First-principles data

Q: What does a collision-limit estimate on CCSD(T)//PBE0-D3(BJ) give for the gas-phase reaction Sr(NEt2)2 → Sr(NEt2) + NEt2 (remark: not checked against measurements)?
A: The log10 of an upper bound on the high-pressure rate constant in s⁻¹ at 200 °C is -11.3, the log10 of an upper bound on the high-pressure rate constant in s⁻¹ at 300 °C is -6.0 and the log10 of an upper bound on the high-pressure rate constant in s⁻¹ at 400 °C is -2.3.

Task: estimate the a collision-limit estimate on CCSD(T)//PBE0-D3(BJ) result for the gas-phase reaction LaCp2F → LaCp2 + F (remark: not checked against measurements; a large T1 diagnostic).
Answer: log10 of an upper bound on the high-pressure rate constant in s⁻¹ at 200 °C -56.2, log10 of an upper bound on the high-pressure rate constant in s⁻¹ at 300 °C -43.7 and log10 of an upper bound on the high-pressure rate constant in s⁻¹ at 400 °C -34.9

Task: estimate the a collision-limit estimate on r2SCAN-D4//PBE0-D3(BJ) result for the gas-phase reaction [Ag(NEtMe)]2 → 2 Ag(NEtMe) (remark: not checked against measurements).
Answer: log10 of an upper bound on the high-pressure rate constant in s⁻¹ at 200 °C -1.0, log10 of an upper bound on the high-pressure rate constant in s⁻¹ at 300 °C 2.7 and log10 of an upper bound on the high-pressure rate constant in s⁻¹ at 400 °C 5.3

Task: estimate the a collision-limit estimate on ωB97M-V//PBE0-D3(BJ) result for the gas-phase reaction Al(CH2Ph)Cl2 → AlCl2 + CH2Ph (remark: not checked against measurements).
Answer: log10 of an upper bound on the high-pressure rate constant in s⁻¹ at 200 °C -14.0, log10 of an upper bound on the high-pressure rate constant in s⁻¹ at 300 °C -8.2 and log10 of an upper bound on the high-pressure rate constant in s⁻¹ at 400 °C -4.1

Task: estimate the a collision-limit estimate on CCSD(T)//PBE0-D3(BJ) result for the gas-phase reaction Hf(NH2)(NMe2)3 → Hf(NH2)(NMe2)2 + NMe2 (remark: not checked against measurements).
Answer: log10 of an upper bound on the high-pressure rate constant in s⁻¹ at 200 °C -23.9, log10 of an upper bound on the high-pressure rate constant in s⁻¹ at 300 °C -16.4 and log10 of an upper bound on the high-pressure rate constant in s⁻¹ at 400 °C -11.1

Q: What does a collision-limit estimate on ωB97M-V//PBE0-D3(BJ) give for the gas-phase reaction Pb(NMe2)4 → Pb(NMe2)3 + NMe2 (remark: not checked against measurements)?
A: The log10 of an upper bound on the high-pressure rate constant in s⁻¹ at 200 °C is 9.4, the log10 of an upper bound on the high-pressure rate constant in s⁻¹ at 300 °C is 11.5 and the log10 of an upper bound on the high-pressure rate constant in s⁻¹ at 400 °C is 13.0.

Q: What does a collision-limit estimate on ωB97M(2)//PBE0-D3(BJ) give for the gas-phase reaction GeCl3(OMe) → GeCl3 + OMe (remark: not checked against measurements)?
A: The log10 of an upper bound on the high-pressure rate constant in s⁻¹ at 200 °C is -21.5, the log10 of an upper bound on the high-pressure rate constant in s⁻¹ at 300 °C is -14.5 and the log10 of an upper bound on the high-pressure rate constant in s⁻¹ at 400 °C is -9.6.

Task: estimate the a collision-limit estimate on ωB97M(2)//PBE0-D3(BJ) result for the gas-phase reaction SiH3(SH) → SiH3 + SH (remark: not checked against measurements).
Answer: log10 of an upper bound on the high-pressure rate constant in s⁻¹ at 200 °C -23.5, log10 of an upper bound on the high-pressure rate constant in s⁻¹ at 300 °C -16.4 and log10 of an upper bound on the high-pressure rate constant in s⁻¹ at 400 °C -11.4

Q: What does a collision-limit estimate on ωB97M-V//PBE0-D3(BJ) give for the gas-phase reaction TiF(NMe2)3 → Ti(NMe2)3 + F (remark: not checked against measurements)?
A: The log10 of an upper bound on the high-pressure rate constant in s⁻¹ at 200 °C is -49.4, the log10 of an upper bound on the high-pressure rate constant in s⁻¹ at 300 °C is -37.8 and the log10 of an upper bound on the high-pressure rate constant in s⁻¹ at 400 °C is -29.6.

Q: What does a collision-limit estimate on ωB97M(2)//PBE0-D3(BJ) give for the gas-phase reaction SbCl2(OtBu) → SbCl2 + OtBu (remark: not checked against measurements)?
A: The log10 of an upper bound on the high-pressure rate constant in s⁻¹ at 200 °C is -15.1, the log10 of an upper bound on the high-pressure rate constant in s⁻¹ at 300 °C is -9.0 and the log10 of an upper bound on the high-pressure rate constant in s⁻¹ at 400 °C is -4.8.

Task: estimate the a collision-limit estimate on r2SCAN-D4//PBE0-D3(BJ) result for the gas-phase reaction PH3 → PH2 + H (remark: not checked against measurements).
Answer: log10 of an upper bound on the high-pressure rate constant in s⁻¹ at 200 °C -19.9, log10 of an upper bound on the high-pressure rate constant in s⁻¹ at 300 °C -13.5 and log10 of an upper bound on the high-pressure rate constant in s⁻¹ at 400 °C -9.0

Q: What does a collision-limit estimate on CCSD(T)//PBE0-D3(BJ) give for the gas-phase reaction BiH2(nPr) → BiH2 + nPr (remark: not checked against measurements)?
A: The log10 of an upper bound on the high-pressure rate constant in s⁻¹ at 200 °C is -2.8, the log10 of an upper bound on the high-pressure rate constant in s⁻¹ at 300 °C is 0.9 and the log10 of an upper bound on the high-pressure rate constant in s⁻¹ at 400 °C is 3.6.